DFT results

An O atom (bonded to 1 In, 1 Ga and 1 Zn; 3.93 Å from the defect) at an O vacancy holding one H (charge -1; as H on metal; the missing O was bonded to 1 In, 1 Ga and 2 Zn; nearest metals Zn at 1.9 Å, Ga at 1.9 Å, In at 2.3 Å, Zn at 2.4 Å and Ga at 3.5 Å) in low-density amorphous InGaZnO4 (5.53 g/cm³) was studied in LAK on r2SCAN geometries (remark: such values missed their lab check; a learned potential made the glass; it may ionize in a larger cell; metals trap two of the electrons, and in HSE06 such forms are almost never as stable as charge +1; the sign means little, as η is near 1), where its nuclear quadrupole coupling constant C_Q of ¹⁷O equals -3.44 MHz. An O atom (bonded to 1 In, 1 Ga and 1 Zn; 2.63 Å from the defect) at interstitial H (charge -1; as H on metal; nearest metals Zn at 1.7 Å, Ga at 1.7 Å, Zn at 2.9 Å, Zn at 3.0 Å and In at 3.3 Å) in amorphous InGaZnO_x (In/Ga/Zn molar ratio 1/1/2) was studied in LAK on r2SCAN geometries (remark: such values missed their lab check; a learned potential made the glass; usually not the lowest form at this charge; includes a lasting rearrangement of the glass), where its nuclear quadrupole coupling constant C_Q of ¹⁷O equals 4.31 MHz. An O atom (bonded to 3 Ga; 3.35 Å from the defect) at interstitial H (charge -1; as a hydroxyl; nearest metals Ga at 2.4 Å, Ga at 2.7 Å, Ga at 2.8 Å, Ga at 2.9 Å and Ga at 3.1 Å) in Ga2O3 with an amorphous structure was studied in r²SCAN (remark: such values missed their lab check; a learned potential made the glass; metals trap two of the electrons, and in HSE06 such forms are almost never as stable as charge +1), where its nuclear quadrupole coupling constant C_Q of ¹⁷O equals 6.02 MHz and its quadrupolar asymmetry parameter η_Q equals 0.18.